First-principles data

PBEsol ΔSCF on r2SCAN+rVV10 geometries run on fluorinated w-ZnO(10-10), 11.9 F nm⁻², C atom (bonded to 3 H and C; one of 2 alike) of intact adsorbed iPrOH, adsorbed at a surface density of 0.75 × 10¹⁴ per cm² (remark: its lab check passed, but had no case like this; the surface is metastable, as it has a lower form; a bond of the surface opens) finished: BE(C 1s) relative to E_vac of the surface prior to adsorption (single-line experimental calibration) = 290.94 eV
r2SCAN on HSE06 geometries run on m-HfO2, Nb–C defect pair (Nb_Hf–C_O), charge +2, spin 1/2, on the O site with 3 Hf at a mean 2.08 Å, about C1 symmetry, nucleus: O with 1 Nb at 2.13 Å and 3 Hf at 2.13 to 2.33 Å, 2.76 Å from the atom with the most spin (remark: in a test radical the isotropic part was over 25% off the all-electron value) finished: ¹⁷O isotropic hyperfine coupling constant = -6.32 MHz, ¹⁷O anisotropic HFCC A_aniso (A∥ = A_iso + 2A_aniso) = -2.90 MHz